Computed values

Ni at the Σ9 (221)[1-10] symmetric tilt grain boundary in fcc Ag, one solute atom per 0.76 nm²
functional: PBEsol
remark: the same calculation in r2SCAN missed its lab check
segregation energy at the most stable site, relative to a substitutional site in bulk Ag (negative = favorable segregation): -0.05 eV